r2SCAN+U gives MnPdAsO6 [C2/c] (remark: elastically unstable) a stiffness matrix element C11 of 386 GPa, a stiffness matrix element C12 of 141 GPa, a stiffness matrix element C13 of 99.9 GPa, a stiffness matrix element C22 of 347 GPa, a stiffness matrix element C23 of 100 GPa and a stiffness matrix element C33 of 216 GPa.
DFT-r2SCAN gives CaMg4Au2 [P42/mnm, #136] a stiffness matrix element C11 of 71.3 GPa, a stiffness matrix element C12 of 38.1 GPa, a stiffness matrix element C13 of 53.3 GPa, a stiffness matrix element C33 of 76.4 GPa, a stiffness matrix element C44 of 36.4 GPa and a stiffness matrix element C66 of 25.8 GPa.